Simulation summary

With SevenNet-l3i5 (machine-learned potential), we obtain for CdSnAs2 (cadmium tin arsenide) (Fdd2) a V/N of 29.5 Å³ per atom. With GW (G0W0 from r2SCAN), we obtain for YScO3 (Pnma) (-3% uniaxial strain along [001]) a theoretical direct band gap of 6.914 eV and a median optical transition energy of 10.92 eV.